Computed values

formula; symmetry; method; result
hexagonal MgNi3In2; P6/mmm; r²SCAN; "interband ε2 at 3 eV 10; interband ε2 at 5 eV 6.4"
trigonal YGaCl; P-3m1; r2SCAN+rVV10; ΔEf -1.64 eV atom⁻¹
monoclinic IrBiSb; P2_1/c; r²SCAN; V/N 24.1 A^3/atom
Gd4B4O11F2; C2/c; r²SCAN; "shear modulus G 71.9 GPa; Young's modulus (Y) 187 GPa; Poisson's ratio (μ) 0.30; mass per unit volume 6.80 g/cm³; K 153 GPa; universal elastic anisotropy index 0.16"